Formula & Space group & System & Theory & Remark & Result \\
\hline
Te-doped m-Hf0.5Zr0.5O2 (P21/c), 3.12 cat% Te & - & zero stress, one Zr16Hf15TeO64 special quasirandom structure (SQS) & r2SCAN+rVV10 & - & volumetric mass density 7.869 g/cc; effective polar optical phonon frequency 343 1/cm \\
Pca2₁ ZrO2:N (3.12% anion-site substitution, 1.56% of O sites vacant for charge compensation) & - & epitaxial (111) film, in-plane biaxial strain of -2%, Zr32O61N2 supercell & r2SCAN+rVV10 & - & volumetric mass density 6.108 g/cc; effective polar optical phonon frequency 314 1/cm \\
Al & Fm-3m & randomly placed interstitial O atoms, 2.9 per 100 lattice sites & GGA-PBEsol & - & crystallographic density Dx 2.77 g/cc; relative volume difference from the pristine crystal with the same number of sites (uncertain by 0.5 percentage points or more) 1.4 % \\
(Y, Ta)-codoped t-ZrO2 (P42/nmc) with dopants on 3.12% and 3.12% of cation sites, respectively & - & zero stress, one Zr30YTaO64 special quasirandom structure (SQS) & r2SCAN+rVV10 & - & volumetric mass density 6.212 g/cc; effective polar optical phonon frequency 192 1/cm \\
Nd-doped monoclinic ZrO2 (P21/c) with Nd on 6.25% of cation sites and charge-compensating vacancies on 1.56% of O sites & - & film constrained in plane to the (111) net of the polar phase, biaxially strained by 0%, own lowest-energy orientation, alloy modeled by one Zr30Nd2O63 SQS & r2SCAN+rVV10 & - & volumetric mass density 6.230 g/cc; effective polar optical phonon frequency 326 1/cm \\
gadolinium-doped tetragonal HfO2 (space group P42/nmc) with Gd on 6.25% of its cation sites and compensating vacancies on 1.56% of its O sites & - & zero stress, one Hf30Gd2O63 special quasirandom structure (SQS) & r2SCAN+rVV10 & - & volumetric mass density 10.433 g/cc \\
polar orthorhombic HfO2 (space group 29) with a cation-site Zr fraction of 50% & - & zero stress, one Hf16Zr16O64 special quasirandom structure (SQS) & r2SCAN+rVV10 & - & volumetric mass density 8.272 g/cc; effective polar optical phonon frequency 310 1/cm \\
wurtzite GaN containing 8.33 at.% lanthanum relative to total cations & - & zero stress, one Ga44La4N48 special quasirandom structure (SQS) & r2SCAN+rVV10 & - & volumetric mass density 6.197 g/cc; effective polar phonon frequency perpendicular to c 502 1/cm; effective polar optical phonon frequency parallel to the c axis 475 1/cm \\
solid Ge3NH9 (SMILES [GeH3][N]([GeH3])[GeH3]) & - & molecular crystal, space group P-1, 2 formula units per primitive cell, hypothetical packing copied from the Si analogue & rev-vdW-DF2 & - & mass per unit volume 2.365 g/cc; wavenumber of the lowest-lying optical phonon at the Brillouin zone center 22 1/cm \\
tetragonal (P42/nmc) Hf0.5Zr0.5O2 with Cr on 6.25% of the cation sites and compensating vacancies on 1.56% of the O sites & - & stress-free, one quasi-random Hf15Zr15Cr2O63 cell & r2SCAN+rVV10 & the tetragonal cell is distorted, and is tetragonal only on average & volumetric mass density 8.017 g/cc; effective polar optical phonon frequency 234 1/cm \\
(Y, Nb)-codoped t-HfO2 (P42/nmc) with dopants on 6.25% and 6.25% of cation sites, respectively & - & zero stress, one Hf28Y2Nb2O64 special quasirandom structure (SQS) & r2SCAN+rVV10 & the tetragonal cell is distorted, and is tetragonal only on average & volumetric mass density 9.942 g/cc \\
monoclinic (P21/c) HfO2 with Y on 6.25% of the cation sites and compensating vacancies on 1.56% of the O sites & - & clamped to the polar phase's (111) plane at +1% biaxial strain, in its own lowest orientation, one quasi-random Hf30Y2O63 cell & r2SCAN+rVV10 & - & volumetric mass density 10.260 g/cc; effective polar optical phonon frequency 338 1/cm \\
magnesium- and hafnium-codoped wurtzite GaN, with 8.33% and 8.33% of cation sites occupied, respectively & - & (0001) growth plane, +2% biaxial strain, disorder represented by a single quasi-random Ga40Mg4Hf4N48 supercell & r2SCAN+rVV10 & - & volumetric mass density 6.147 g/cc; effective polar phonon frequency perpendicular to c 515 1/cm; effective polar optical phonon frequency parallel to the c axis 463 1/cm \\
magnesium- and titanium-codoped wurtzite AlN, with 12.5% and 12.5% of cation sites occupied, respectively & - & zero stress, one Al36Mg6Ti6N48 special quasirandom structure (SQS) & r2SCAN+rVV10 & - & volumetric mass density 3.314 g/cc; effective polar phonon frequency perpendicular to c 636 1/cm; effective polar optical phonon frequency parallel to the c axis 554 1/cm \\
Al- and Nb-codoped o-HfO2 (Pca2₁), Al at 3.12% and Nb at 3.12% of the cation sublattice & - & zero stress, one Hf30AlNbO64 special quasirandom structure (SQS) & r2SCAN+rVV10 & - & volumetric mass density 10.248 g/cc; effective polar optical phonon frequency 307 1/cm \\
HfO2:Sc,Ta (6.25 and 6.25 cat%, respectively) in the monoclinic P21/c phase & - & zero stress, one Hf28Sc2Ta2O64 special quasirandom structure (SQS) & r2SCAN+rVV10 & - & volumetric mass density 9.871 g/cc; effective polar optical phonon frequency 346 1/cm \\
polar orthorhombic ZrO2 (space group 29) with cation-site Sc at 6.25% and compensating O vacancies on 1.56% of the O sublattice & - & (001) growth plane, 0% biaxial strain, disorder represented by a single quasi-random Zr30Sc2O63 supercell & r2SCAN+rVV10 & - & volumetric mass density 5.871 g/cc; effective polar optical phonon frequency 305 1/cm \\
tetragonal (P42/nmc) ZrO2 with Ga on 6.25% of the cation sites and compensating vacancies on 1.56% of the O sites & - & clamped to the polar phase's (111) plane at -3% biaxial strain, in its own lowest orientation, one quasi-random Zr30Ga2O63 cell & r2SCAN+rVV10 & the tetragonal cell is distorted, and is tetragonal only on average & volumetric mass density 6.043 g/cc; effective polar optical phonon frequency 258 1/cm \\
wurtzite AlN with Ga on 50% of the cation sites & - & stress-free, one quasi-random Al24Ga24N48 cell & r2SCAN+rVV10 & - & volumetric mass density 4.777 g/cc; effective polar phonon frequency perpendicular to c 615 1/cm; effective polar optical phonon frequency parallel to the c axis 580 1/cm \\
Mo2N & I41/amd & carbon atoms randomly occupying nitrogen lattice sites, defect-to-lattice-site ratio 3.1:100, corresponding to 9% of the nitrogen positions & GGA-PBEsol & the perfect host distorts too; even the perfect host changes shape in PBEsol, so it may not keep this structure & crystallographic density Dx 9.57 g/cc; relative volume difference from the pristine crystal with the same number of sites (uncertain by 0.5 percentage points or more) 0.1 % \\
wurtzite Al0.75Sc0.25N with B on 8.33% of the cation sites & - & (0001) film at 0% biaxial strain, one quasi-random Al32Sc12B4N48 cell & r2SCAN+rVV10 & - & volumetric mass density 3.322 g/cc; effective polar phonon frequency perpendicular to c 605 1/cm; effective polar optical phonon frequency parallel to the c axis 534 1/cm \\
Ti-doped m-Hf0.5Zr0.5O2 (P21/c), 12.5 cat% Ti & - & film constrained in plane to the (111) net of the polar phase, biaxially strained by 0%, own lowest-energy orientation, alloy modeled by one Hf14Zr14Ti4O64 SQS & r2SCAN+rVV10 & the monoclinic phase is strongly distorted & volumetric mass density 7.474 g/cc; effective polar optical phonon frequency 278 1/cm \\
Eu-doped monoclinic HfO2 (P21/c) with Eu on 6.25% of cation sites and charge-compensating vacancies on 1.56% of O sites & - & zero stress, one Hf30Eu2O63 special quasirandom structure (SQS) & r2SCAN+rVV10 & - & volumetric mass density 9.914 g/cc; effective polar optical phonon frequency 340 1/cm \\
monoclinic (P21/c) Hf0.5Zr0.5O2 with Sr on 6.25% of the cation sites and compensating vacancies on 3.12% of the O sites & - & stress-free, one quasi-random Hf15Zr15Sr2O62 cell & r2SCAN+rVV10 & - & volumetric mass density 7.720 g/cc; effective polar optical phonon frequency 336 1/cm \\